Calculated properties

With r²SCAN, we obtain for the (100) SrIr₂As₂ surface (I4/mmm, no. 139) (film 4.0 angstroms in thickness) a DOS within ~0.2 eV of EF of 0.876 states/eV per atom. Calculations on a (100) film of Zr4N5 (about 11 Å thick, with O for the outermost N) with HSE yield a DOS within ~0.2 eV of EF of 0.203 states/eV per atom. Calculations on the (001) surface of Zr2CoGe (P21/m) (20.6 Å film) with r²SCAN yield a DOS within ~0.2 eV of EF of 0.840 states/eV per atom. With HSEsol, we obtain for the (100) Ca₃Ga₂Ge₂ surface (Immm, no. 71) (film 10.1 angstroms in thickness) a DOS within ~0.2 eV of EF of 0.532 states/eV per atom. With DFT-LDA, we obtain for the (001) surface of BiCoO3 (Pnma) (10.6 Å film) a DOS within ~0.2 eV of EF of 0.417 states/eV per atom. Calculations on the (001) FePdSb₄ surface (P2₁/c, no. 14) (film 12.8 angstroms in thickness) with r²SCAN+rVV10 yield a DOS within ~0.2 eV of EF of 0.470 states/eV per atom. Calculations on the (112̄0) BaSrZnAl surface (R3m, no. 160) (film 8.9 angstroms in thickness) with r²SCAN+SOC yield a DOS within ~0.2 eV of EF of 1.095 states/eV per atom. Calculations on the (0001) Ta₂Mo₅ surface (R3̄m, no. 166) (film 12.8 angstroms in thickness) with HSE yield a DOS within ~0.2 eV of EF of 0.445 states/eV per atom. Calculations on the (110) Ca₂LaCu surface (P4mm, no. 99) (film 5.1 angstroms in thickness) with r²SCAN+SOC yield a DOS within ~0.2 eV of EF of 0.879 states/eV per atom. Calculations on RuZn₄ (I4/m, no. 87) with rev-vdW-DF2 yield a DOS within ~0.2 eV of EF of 0.406 states/eV per atom. Calculations on the (110) ZrIr₂Zn surface (Fm3̄m, no. 225) (film 4.4 angstroms in thickness) with HSE12+SOC yield a DOS within ~0.2 eV of EF of 0.408 states/eV per atom. With HSE, we obtain for Ag₂Cu (P4/nmm, no. 129) a DOS within ~0.2 eV of EF of 0.237 states/eV per atom. With r²SCAN+SOC, we obtain for the (100) surface of SrMg2InGe (I4mm) (4.5 Å film) a DOS within ~0.2 eV of EF of 0.532 states/eV per atom. With HSE, we obtain for the (100) Y₂Pt₂Bi surface (P4/mbm, no. 127) (film 15.8 angstroms in thickness) (remark: doubtful) a DOS within ~0.2 eV of EF of 0.346 states/eV per atom. With r²SCAN+SOC, we obtain for the (110) MgHfZrPd surface (P4mm, no. 99) (film 9.2 angstroms in thickness) a DOS within ~0.2 eV of EF of 0.764 states/eV per atom. With MS0, we obtain for NiCuAl4 (P-3m1) a DOS within ~0.2 eV of EF of 0.334 states/eV per atom.